First-principles data

h-BN (space group P63/mmc), Be on B's site next to O on N's site, at the measured lattice, charge 0, atom: Be with 2 N at 1.53 Å and 1 O at 1.58 Å, part of the defect; r2SCAN ΔSCF (remark: such values missed their lab check, which had only other elements); Be 1s XPS chemical shift vs. Be on the B site (q = -1) 2.48 eV
zinc-blende InP (space group F-43m), Be on In's site next to Se on P's site, charge 0, atom: Be with 3 P at 2.21 Å and 1 Se at 2.47 Å, part of the defect; HSE06 ΔSCF on r2SCAN geometries (remark: such values missed their lab check, which had only other elements; one k-point can split like atoms by about 0.3 eV); Be 1s XPS chemical shift vs. Be on the In site (q = -1) 0.67 eV